Simulation summary

We ran r2SCAN+rVV10//rev-vdW-DF2 on atomic hydrogen bound to Ir(111) in the presence of 2.5 preadsorbed Cp ligands per nm² (cell cross-section 1.61 nm^2) (remark: the same calculation in rev-vdW-DF2 missed its lab check on clean surfaces; the clean surface's cell may differ in width) and found that its change in adsorption energy relative to the clean surface (positive = weaker binding) is 0.03 eV. When 4-atom Ir cluster on α-SiO2(101) (cristobalite) with a surface Cl density of 4.9 nm⁻² (best structure from the search, no reaction with the substrate) is calculated with r2SCAN+rVV10 (remark: this method missed its lab check; includes a change of depth between the clusters; a much lower form may have been missed; rests on an intact structure that is metastable against reacting with the surface; the flat form may be barely stable, or a saddle; the heaped form may be barely stable, or a saddle), the fragmentation energy into adsorbed clusters of 2 and 2 atoms is 4.00 eV. We ran detailed balance with unit sticking on optB88-vdW//rev-vdW-DF2 on SiH3CH3 adsorbed on the Si-terminated Mo5Si3(110) surface (remark: the same calculation in rev-vdW-DF2 missed its lab check on binding energies; some starts fell apart, so it may be short-lived) and found that its log10 k_des(200 °C) in s⁻¹ is 4.7, its log10 k_des(300 °C) in s⁻¹ is 6.8 and its log10 k_des(400 °C) in s⁻¹ is 8.2. We ran ωB97M-V//ωB97X-D3(BJ) on the gas-phase protolysis WH2Cp2 + HBr → WH2CpBr + CpH (remark: this method missed its lab check on transition metals' reaction enthalpies) and found that its ΔH of reaction at 298 K is 120.4 kJ mol⁻¹, its Gibbs free energy of reaction at 100 °C and 1 bar is 99.8 kJ mol⁻¹, its Gibbs free energy of reaction at 200 °C and 1 bar is 94.6 kJ mol⁻¹, its Gibbs free energy of reaction at 300 °C and 1 bar is 89.6 kJ mol⁻¹ and its Gibbs free energy of reaction at 400 °C and 1 bar is 84.7 kJ mol⁻¹. When interstitial P in cubic boron arsenide (space group F-43m) (charge state -1) is calculated with PBEsol (partly with r2SCAN force constants) + T-matrix (remark: not checked against measurements; from a small supercell, whose images affect the defect strongly), the ν_res, lowest resonant scattering frequency of phonons, sharp or broad, from phase shifts is 3.6 THz. When interstitial C near the interface of nitrided SiO2 on the polar faces of 4H-SiC (2.2 Å into the amorphous SiO2 from interface 2, the C face, (000-1), of 4H-SiC against nitrided SiO2, bonded to 1 O + 1 Si at charge +2, bonded to 1 O + 2 Si at charge -2) is calculated with HSE06 (remark: one site in one model; one charge is only metastable; includes a wider rearrangement of the stack; its rebonding leaves an atom further out short of a bond; the defect moves or rebonds away from this site; not converged with the cell's size; this method missed its lab check), the fixed-geometry -1 → -2 level above the valence-band edge of 4H-SiC is 3.88 eV, the E(q = -2, geometry of q = -1) − E(q = -2, relaxed geometry) is 0.71 eV, the fixed-geometry -2 → -1 level above the valence-band edge of 4H-SiC is 2.13 eV, the E(q = -1, geometry of q = -2) − E(q = -1, relaxed geometry) is 1.04 eV and the offset ΔQ of the potential energy minima in the configuration coordinate diagram, -1/-2 is 2.2 amu^½ Å. We ran r2SCAN on an O atom (bonded to 1 Ga and 3 Zn; to 1 Ga and 2 Zn without the defect; 3.88 Å from the defect) at an O vacancy holding one H (charge -1; as H on metal; the missing O was bonded to 2 Ga and 1 Zn; nearest metals Ga at 1.7 Å, Ga at 2.0 Å, Zn at 2.2 Å, Ga at 3.6 Å and Ga at 3.6 Å) in amorphous Ga-Zn oxide (Ga:Zn = 1:1) (remark: not checked against measurements; a learned potential made the glass; metals trap two of the electrons; without the cell's charged background, about 0.2 eV higher per unit of positive charge; with the core hole its sign may differ) and found that its O 1s BE shift (initial state only) vs. mean O BE of the defect-free film is 0.35 eV and its O 1s binding energy shift in the initial-state approximation, relative to the same atom without the defect is 0.41 eV. When the band of the Si-H stretch of SiH bonded to three Si (one mode per cell) beside the reacting site before the step SiH3CH3(g) → SiH2CH3* + H* (at two bonded surface atoms (bare Si and bare Si)) on otherwise H-covered Si(110) (1.3 nm² cell) is calculated with r2SCAN+rVV10, the average length of the bonds undergoing the stretching vibration is 1.493 Å and the Cartesian interatomic force constant along the bond is 16.0 eV/Å². When an O vacancy near the interface of amorphous La2O3 on amorphous SiO2 (0.8 Å into the amorphous La2O3 from interface 2, at a site bonded to 3 La + 1 Si) is calculated with HSE06 (remark: one site in one model), the total spin moment in charge state 0 is 0.00 μ_B and the smallest Si-La spacing across the vacancy for defect charge 0 is 3.25 Å. We ran RPBE//r2SCAN+rVV10 on the etch step (*Ge)(*Si)(*SiF)GeF + F2(g) → (*Ge)(*Si)GeF2 + *SiF2 (F2 breaking the Ge-Si dimer bond) on F/Si0.5Ge0.5(100)-(2×1) at a coverage of one F on each dimer atom (Ge bound before reaction to one F (1.75 Å), two Si (2.40 and 2.47 Å) and another Ge (2.44 Å), of which the 2.47 Å bond breaks, 1.22 nm² in-plane cell) (remark: not checked against measurements; one random arrangement of the alloy) and found that its energy change on forming the product from the separated reactants is -6.58 eV. When a Ge dangling bond (backed by two Ge and one Si) with N in place of the Ge near the interface of SiO2 on relaxed Si0.25Ge0.75(001) (within Si0.25Ge0.75, 0.5 Å from interface no. 2) is calculated with HSE06 (remark: one site in one model; not checked against measurements), the passivation reaction energy (negative if exothermic) exchanging atoms with N2 molecules and Ge (Fermi level at mid-gap of Si0.25Ge0.75) is 0.64 eV. When a defect pair of substitutional Be on the Ga site and substitutional In on the Ga site in wurtzite gallium nitride (space group P6_3mc) (charge 0, spin 1/2, about C1 symmetry, nucleus: N with 4 Ga at 1.95 to 1.96 Å, 2.98 Å from the atom with the most spin) is calculated with r2SCAN on HSE06 geometries, the ¹⁴N quadrupole coupling constant e²qQ/h is 0.26 MHz and the Voronoi spin population of the atom is 0.050 electrons. When the reaction 2 Ni(PF3)4(g) + 3 Al(C2H5)3(g) → Ni2Al3(s) + 8 PF3(g) + 9 C2H4(g) + 9/2 H2(g) is calculated with RPBE//rev-vdW-DF2 (remark: this method missed its lab check, putting depositions too far uphill), the reaction energy (electronic) is 6.87 eV, the Gibbs free energy of reaction at 200 °C and 1 bar partial pressure of each gas is -5.80 eV, the Gibbs free energy of reaction at 300 °C and 1 bar partial pressure of each gas is -8.07 eV and the Gibbs free energy of reaction at 400 °C and 1 bar partial pressure of each gas is -10.31 eV. We ran HSE06 on r2SCAN geometries on a Zn atom (bonded to 4 O; 3.09 Å from the defect) at an O vacancy (charge +2; the missing O was bonded to 4 Zn; nearest metals Zn at 2.4 Å, Zn at 2.8 Å, Zn at 3.0 Å, Zn at 3.1 Å and Ga at 3.6 Å) in amorphous phase of In-Ga-Zn-O with 1:3:6 cation stoichiometry (remark: such values missed their lab check; a learned potential made the glass; includes a lasting rearrangement of the glass) and found that its electric quadrupole interaction constant C_Q(⁶⁷Zn) is 25.6 MHz. When the band of the C-H stretch of CH3 bonded to N (the highest in wavenumber of 3 such; 2 modes per cell) at the reacting site after the step SiMe3(NMe2) → SiMe3* + NMe2* on clean MgO(100) (supercell cross-section 1.4 nm²) is calculated with r2SCAN+rVV10 (remark: not checked against measurements; the product may have lower forms), the I_IR per cell (E ⊥ surface) is 5.4 km/mol. We ran HSE06 on r2SCAN geometries on an O atom (bonded to 2 In and 1 Ga at 1.84 to 2.13 Å) (the lower in coupling of 2 such) in amorphous In-Ga oxide (In:Ga = 1:2) (defect-free, quenched sample 8) (remark: such values missed their lab check; a learned potential made the glass) and found that its ¹⁷O C_Q is 5.81 MHz. When the band of the Hf-O stretch of O bonded to Hf and Mo (mixed with the antisymmetric Hf-O stretch of OH bonded to two Hf; one mode per cell) at the reacting site after the step O-H* + MoO2Cl2 → O-MoO2Cl* + HCl on (001) facet of monoclinic HfO2 hydroxylated to 7.6 bridging OH sites per nm² (supercell cross-section 1.1 nm²) is calculated with rev-vdW-DF2 (remark: not checked against measurements; the product may have lower forms; less sure, as it couples to atoms that were held), the I_IR per cell (E ⊥ surface) is 2.8 km/mol. We ran RPBE//rev-vdW-DF2 on the reaction MoO2(acac)2* → MoO2(acac)* + acac* on Mo(110) precovered with 4.6 O per nm² (1.75 nm² cell, acac: acetylacetonate) (remark: DFT didn't follow the whole path; further bonds break past the saddle) and found that its activation energy (E_a) relative to the adsorbed reactant state is 0.79 eV, its E_TS relative to the gas-phase reactant is -1.22 eV and its E_TS(covered) − E_TS(clean), both relative to the gas phase is 1.29 eV. We ran r2SCAN+rVV10 on the ligand transfer O* + SOCl2 → O-SOCl* + Cl*, which hands Cl to a top Sc atom (originally bonded to 5 O) on clean Sc2O3(111) surface of the bixbyite phase (1.67 nm^2 surface supercell) and found that its ZPE correction to E_a (from the adsorbed state) is -0.01 eV, its zero-point energy correction to the transition-state energy, relative to the separated reactants is 0.01 eV and its zero-point energy change upon adsorption prior to reaction is 0.02 eV. When the reaction H2(g) + Cl* → H* + HCl(g) (exchange with a surface group; the molecule's H atom bonds to the surface group's Cl atom, and the rest of the molecule stays on the surface) at a surface In atom on otherwise clean InN(10-10) (a neighbouring N bears H, 1.61 nm² cell) is calculated with transition-state theory on rev-vdW-DF2//r2SCAN+rVV10 (remark: not checked against measurements; the products lie above the transition state; the saddle may be that of another motion), the log₁₀ of the rate of crossing the barrier from the gas, per free site, in s⁻¹, at p = 1 Torr and T = 400 °C is -3.8, the log₁₀ of the rate of crossing the barrier from the gas, per free site, in s⁻¹, at p = 1 Torr and T = 550 °C is -2.4 and the log₁₀ of the rate of crossing the barrier from the gas, per free site, in s⁻¹, at p = 1 Torr and T = 700 °C is -1.4. When an O atom (bonded to 2 In and 1 Ga; to 2 In, 1 Ga and 1 Zn without the defect; 3.06 Å from the defect) at an O vacancy (charge +2; the missing O was bonded to 1 In and 2 Ga; nearest metals Ga at 2.2 Å, In at 2.2 Å, Ga at 2.8 Å, Zn at 3.0 Å and In at 3.1 Å) in amorphous phase of In-Ga-Zn-O with 2:3:1 cation stoichiometry is calculated with r2SCAN (remark: not checked against measurements; a learned potential made the glass; without the cell's charged background, about 0.2 eV higher per unit of positive charge; with the core hole its sign may differ), the O 1s BE shift (initial state only) vs. mean O BE of the defect-free film is -0.39 eV and the O 1s binding energy shift in the initial-state approximation, relative to the same atom without the defect is -0.23 eV. We ran rev-vdW-DF2 on atomic Si adsorbed on Si-terminated tetragonal WSi2(112) precovered with 16.9 Si per nm² (cell cross-section 1.24 nm^2) (remark: the surface itself rearranges; the layer rearranges into a lower form than its reference; the layer has a lower arrangement that the search missed) and found that its minimum Si(ads)-Si(surf) bond distance is 2.37 Å. When B on Sb's site in stibnite Sb2S3 (space group Pnma) (on the 4c site with 6 S neighbours at a mean 2.84 Å, with the pure elements as reservoirs) is calculated with rev-vdW-DF2 with HSE06 band edges (remark: not checked against measurements), the formation energy with the Fermi level at midgap is 0.52 eV and the favoured charge state with the Fermi energy at the middle of the band gap is 0.00 e. We ran RPBE//rev-vdW-DF2 on TaCl5* dissociation into TaCl4* and Cl* on Al-terminated Al3Ta(110) with 17.9 preadsorbed Ta atoms per nm² (cell cross-section 1.4 nm^2) (remark: further bonds break past the saddle) and found that its E_TS relative to the gas-phase reactant is -4.87 eV and its E_TS(covered) − E_TS(clean), both relative to the gas phase is -4.25 eV. When a defect pair of the N vacancy and interstitial H in β-silicon nitride (N site type: 3 × Si at mean 1.73 Å, spin polarization 0 μB at q = +2 and 1 μB at q = +1) is calculated with r2SCAN (remark: one charge is never the lowest (negative U); such values missed their lab check), the E_rel (q = +2, from the q = +1 geometry) is 1.47 eV, the Huang–Rhys factor in charge state +2, starting from the geometry of charge state +1 is 43, the effective phonon energy ħΩ in charge state +2, along the +2/+1 configuration coordinate is 31 meV, the E_rel (q = +1, from the q = +2 geometry) is 1.18 eV, the Huang–Rhys factor in charge state +1, starting from the geometry of charge state +2 is 29 and the effective phonon energy ħΩ in charge state +1, along the +2/+1 configuration coordinate is 36 meV. We ran r2SCAN on an O atom (of a hydroxyl; neighbours Zn at 2.00 Å (which has 4 O), Zn at 2.01 Å (4 O), In at 2.24 Å (3 O); H at 1.006 Å; 1.01 Å from the defect) at interstitial H (charge -1; as a hydroxyl; nearest metals Zn at 2.3 Å, Zn at 2.4 Å, Zn at 2.4 Å, In at 2.7 Å and Zn at 2.8 Å) in In-Zn-O in the amorphous phase (In:Zn at. ratio 1:3) (remark: such values missed their lab check; a learned potential made the glass; it may ionize in a larger cell; metals trap two of the electrons, and in HSE06 such forms are almost never as stable as charge +1; includes a lasting rearrangement of the glass) and found that its ¹⁷O C_Q is -3.61 MHz and its η_Q is 0.56. When a surface Ti atom (bonded to 8 Si, and to O of the adsorbate; 0.2 Å above the adsorbate-free surface's top heavy atom) beside intact adsorbed MoOCl4 on clean C54-TiSi2(001) (at a coverage of 0.64/nm²) is calculated with r2SCAN on r2SCAN+rVV10 geometries (remark: the thin slab distorts; the surface is metastable, as it has a lower form; partly dissociated, with a bond stretched by over 18%; at best metastable, as a reacted form is lower), the ground-state Bader charge of Ti is 1.53 e, the Bader charge of Ti with the core hole (hole charge included) is 1.14 e, the ground-state spin moment localized on Ti is 0.00 μ_B and the Ti local magnetic moment (spin part, with core hole) is 1.27 μ_B. We ran PW6B95-D3(BJ)//ωB97X-D3(BJ) on the gas-phase reaction RuCp2 + Si(OCH3)(OSiH3)3 → Ru(CH3O)Cp + Si(OSiH3)3(cyclo[CHCHCHCHCH]) (second reactant: a molecular model of a methoxy group; surface modeled: silica) (remark: not checked against measurements; another of the model's groups binds in the highest saddle, which may lie too low; a lower saddle may exist) and found that its TS enthalpy at 298 K relative to separated reactants (singlet pathway, step 1 of 2) is 221.2 kJ mol⁻¹. When BHF2 adsorbed on the Pt(111) surface is calculated with rev-vdW-DF2 (remark: this method missed its lab check; some starts fell apart, so it may be short-lived), the surface binding energy of the adsorbate, E_b (negative if bound) is -0.10 eV and the formation energy relative to HF(g), BH3(g) and H2(g) is -3.05 eV. When Ag on Cd's site in zinc-blende CdTe (space group F-43m) (in the growth that favours it most, with chemical potentials relative to the elements of -0.12 eV for Ag and -1.03 eV for Cd) is calculated with r2SCAN+rVV10 with HSE06 band edges (remark: not checked against measurements), the formation energy (charge 0, Fermi level at VBM) is 0.94 eV, the formation energy (charge -1, Fermi level at VBM) is 1.12 eV and the formation energy with the Fermi level at midgap is 0.33 eV. When a defect pair of substitutional Li on the Zn site and substitutional Sn on the In site in monoclinic IGZO (space group P2/m) (ordered cation arrangement, at the In site with 6 O nearest neighbours, mean distance 2.19 Å, net magnetization 2 μB in charge state +2 and 1 μB in charge state +1) is calculated with HSE06 (remark: the pair isn't bound at some charges; one charge would lose its carrier to a band), the generalized coordinate change ΔQ, charge states +2/+1 is 2.73 amu^½ Å and the largest atomic displacement between the +2 and +1 charge states is 0.15 Å. We ran LAK on r2SCAN geometries on Ga-substituted diamond (Fd-3m, Ga/(Ga+C) = 3.12%, Ga content 5.5×10²¹ cm⁻³) (periodic neutral impurities, r2SCAN lattice of the undoped host, spin-orbit coupling neglected) (remark: not checked against measurements; its carriers are neither clearly free nor bound; the valence band edge is ill-defined) and found that its E_v(doped) − E_v(undoped) for the lowest sublevel of the split edge is -1.483 eV, its VBM spectral weight (lowest split component) is 30 %, its change in energy with doping of the next-to-lowest level arising from valence band edge splitting is 1.011 eV and its share of the valence-band-edge spectral weight in the second-lowest split level is 63 %.